Simulation summary

[r²SCAN] Sr2RhO4 (I41/acd): net spin moment = 0.14 μB/atom
[r2SCAN+U] rutile-type CoF2: net spin moment = 0.00 μB/atom
[r²SCAN] Gd7O12 (R-3): net spin moment = 2.42 μB/atom
[r²SCAN] Cr2Sc2Ba3As2O5 (I4/mmm): net spin moment = 0.00 μB/atom